ZB indium(III) phosphide / PBEsol (remark: doubtful) / static dielectric constant: 15 [expt.: static permittivity 12.35 (cubic, constant stress)]
ordered Ge₀.₅Si₂.₅N₄ [R3̄m, rhombohedral], (0001) biaxial strain, ε = -3% / PBEsol / static dielectric constant: 12